Simulation summary

Y₆GaS₅ in C2/m / r²SCAN / elastic shear modulus 56.0 GPa / Young's modulus (Y) 138 GPa / Poisson ratio 0.23 / theoretical density 4.80 g/cm3 / hydrostatic bulk modulus 87.0 GPa / universal anisotropy index (5G_V/GR + KV/KR − 6) 0.86
Rh₂Si in Pnma / r²SCAN / elastic shear modulus 80.4 GPa / Young's modulus (Y) 217 GPa / Poisson ratio 0.35 / theoretical density 9.86 g/cm3 / hydrostatic bulk modulus 234 GPa / universal anisotropy index (5G_V/GR + KV/KR − 6) 1.2; vs measured: density 9.899 g/cm³ (PbCl2 type, X-ray density)
Ca₃La₂Mg₄ in P-3m1 / r²SCAN / elastic shear modulus 15.0 GPa / Young's modulus (Y) 38.2 GPa / Poisson ratio 0.27 / theoretical density 2.78 g/cm3 / hydrostatic bulk modulus 27.9 GPa / universal anisotropy index (5G_V/GR + KV/KR − 6) 2.6
HfFe2Si2 in Pbcm / r²SCAN / elastic shear modulus 104 GPa / Young's modulus (Y) 259 GPa / Poisson ratio 0.25 / theoretical density 8.75 g/cm3 / hydrostatic bulk modulus 171 GPa / universal anisotropy index (5G_V/GR + KV/KR − 6) 0.44